Simulation summary

Mn2GaC MAX phase (P63/mmc) by r²SCAN -> real permittivity ε′ at 633 nm 9.4, Im(ε) at 633 nm 27
ZnSc$_2$YO (P4/mmm) by r²SCAN -> real permittivity ε′ at 633 nm 0.58, Im(ε) at 633 nm 23
InAgYCa (F$\bar{4}$3m) by r²SCAN -> real permittivity ε′ at 633 nm 1.2, Im(ε) at 633 nm 14
Zn$_4$Pd$_4$Hf$_3$ (Immm) by r²SCAN -> real permittivity ε′ at 633 nm -6.0, Im(ε) at 633 nm 16
Ru$_3$FeV$_4$ (Pmmm) by r²SCAN -> real permittivity ε′ at 633 nm 9.0, Im(ε) at 633 nm 29
In$_2$Hf$_5$ (C2/m) by r²SCAN -> real permittivity ε′ at 633 nm 1.2, Im(ε) at 633 nm 21
AlZr$_4$Si (P4/mcc) by r²SCAN -> real permittivity ε′ at 633 nm 1.2, Im(ε) at 633 nm 19
Zr$_4$InTe$_8$ (R$\bar{3}$m) by r2SCAN+rVV10 -> real permittivity ε′ at 633 nm 2.0, Im(ε) at 633 nm 8.4
Rh2InSn2 (Pmmn) by r²SCAN -> real permittivity ε′ at 633 nm 0.66, Im(ε) at 633 nm 16
ScPdGa2 (Pnma) by r²SCAN -> real permittivity ε′ at 633 nm 4.2, Im(ε) at 633 nm 27
InV$_4$C$_3$ (P6$_3$/mmc) by r²SCAN -> real permittivity ε′ at 633 nm -1.5, Im(ε) at 633 nm 24
ZnNb$_4$Ta$_3$ (P4/mmm) by r²SCAN -> real permittivity ε′ at 633 nm -7.5, Im(ε) at 633 nm 21
Al$_3$AuSr (I4mm) by r²SCAN -> real permittivity ε′ at 633 nm -6.0, Im(ε) at 633 nm 21
Zn$_5$Zr$_6$Hf (Immm) by r²SCAN -> real permittivity ε′ at 633 nm -2.6, Im(ε) at 633 nm 21
Ga$_4$Rh$_3$NiY$_2$ (P$\bar{4}$m2) by r²SCAN -> real permittivity ε′ at 633 nm -4.9, Im(ε) at 633 nm 15
copper (R$\bar{3}$m) by r²SCAN -> real permittivity ε′ at 633 nm -12, Im(ε) at 633 nm 14
YbMnO4 (I41/amd) by r2SCAN+U -> real permittivity ε′ at 633 nm 5.8, Im(ε) at 633 nm 0.71
VSiAs (P4/nmm) by r²SCAN -> real permittivity ε′ at 633 nm 22, Im(ε) at 633 nm 22
Zn$_3$AgCa$_4$ (R$\bar{3}$m) by r²SCAN -> real permittivity ε′ at 633 nm -3.4, Im(ε) at 633 nm 4.7
Pt$_6$Ba$_2$SiAs (R$\bar{3}$m) by r²SCAN -> real permittivity ε′ at 633 nm 4.2, Im(ε) at 633 nm 16
AlRhBa (Pnma) by r²SCAN -> real permittivity ε′ at 633 nm -2.6, Im(ε) at 633 nm 17
Bi$_4$In$_6$Ba (P$\bar{6}$m2) by r2SCAN+rVV10 -> real permittivity ε′ at 633 nm -6.7, Im(ε) at 633 nm 38
ZnSc$_2$Se (Cmcm) by r²SCAN -> real permittivity ε′ at 633 nm -2.8, Im(ε) at 633 nm 8.6
Sn$_2$Ag (I4/mmm) by r²SCAN -> real permittivity ε′ at 633 nm -36, Im(ε) at 633 nm 29
Pd9Sn2Sb (P4/mmm) by r²SCAN -> real permittivity ε′ at 633 nm -10, Im(ε) at 633 nm 35
ordered Zr$_{0.8}$Ti$_{0.2}$N (I4/m) by r²SCAN -> real permittivity ε′ at 633 nm -12, Im(ε) at 633 nm 2.7
SnGa$_3$Ni$_2$La$_2$ (Cmmm) by r²SCAN -> real permittivity ε′ at 633 nm -0.95, Im(ε) at 633 nm 14
RuLaGe (I4/mmm) by r²SCAN -> real permittivity ε′ at 633 nm 10, Im(ε) at 633 nm 22
Bi$_2$Sn$_2$Au$_2$Pt (C2/m) by r²SCAN -> real permittivity ε′ at 633 nm -22, Im(ε) at 633 nm 22
Y2RhGa6 (P-3m1) by r²SCAN -> real permittivity ε′ at 633 nm -2.9, Im(ε) at 633 nm 21
PtAu5 (C2/m) by r²SCAN -> real permittivity ε′ at 633 nm -9.0, Im(ε) at 633 nm 13
Al$_2$Ga$_2$Mg (I4/mmm) by r²SCAN -> real permittivity ε′ at 633 nm 41, Im(ε) at 633 nm 23